According to PET-MAD-S 1.6 (machine-learned potential), an I-for-Se substitution (I_Se) (site 2 of 4) in Ta2WSe4Te2 (space group P3m1, trigonal) (1 in every 16 substituted) (remark: doubtful: it includes the strain energy of another functional's geometry) has an energy of substitution of 0.53 eV.
According to DFT (PBEsol), a (11-20)-oriented HfZrN2 surface (space group P63/mmc, hexagonal) (4.8 Å thick layer) has an electron work function of 3.27 eV.
At the PBEsol+DMFT level, the (100) surface of CrCoPt2 (space group I4/mmm) (3.7 Å film) (remark: not the ground state) shows a theoretical band gap of 0.00 eV.
According to r2SCAN+SOC, the (110) surface of Ag2Cu7 (space group Immm) (8.4 Å film) has an electron work function of 4.63 eV.
At the DFT (r2SCAN) level, neutral antisite Ru on the vanadium sublattice (Ru_V) (next to 2 Ru and 6 V) in V7Ru (space group Im-3m, cubic) (32-atom supercell) shows an average outward breathing displacement of the defect's nearest neighbours of 0.000 angstrom and a greatest distance moved by any host atom of 0.057 angstrom.
At the r2SCAN+SOC level, a Ge-for-Bi substitution (Ge_Bi) in Cu4BiP10 (space group R3m, rhombohedral) (1 in every 4 substituted) shows a density of states N(E) averaged over approximately EF ± 0.4 eV of 0.129 states/eV per atom.
According to PET-OMAD-S (machine-learned potential), Sn6Ge2Te5Se3 (space group Immm, orthorhombic) has a maximum zone-centre phonon frequency ω_max of the modelled cell of 127.9 cm-1.
According to HISS, a (100)-oriented Ga3Al2Sb5 surface (space group C2, monoclinic) (19.4 Å thick layer) has an IP of 5.37 eV.